Calculated properties

## Cl atom loss from gaseous RhCl4 to form RhCl3
CCSD(T)//ωB97X-D3(BJ) results
remark: not checked against measurements; a ground state's spin is unsure
bond dissociation energy at 0 K: 1.91 eV

## Al-doped monoclinic HfO$_{2}$ (P21/c) with Al on 18.8% of cation sites and charge-compensating vacancies on 4.69% of O sites, unstressed, disorder represented by a single Hf$_{26}$Al$_{6}$O$_{61}$ quasirandom cell
DFT-r2SCAN results
remark: not checked against measurements
mean optical permittivity: 4.24

## hexagonal BN, Mg atom occupying a B lattice site
r2SCAN+rVV10 with HSE06 band edges results
remark: this method missed its lab check
highest stable charge: 1 e
lowest stable charge: -1 e

## gas-phase dissociative electron attachment e⁻ + n-C3F7I → C2F5⁻ + CF2I, parent molecule: heptafluoro-1-iodopropane
ωB97M-V//ωB97X-D3(BJ) results
remark: not checked against measurements
thermochemical threshold energy at 0 K: 1.80 eV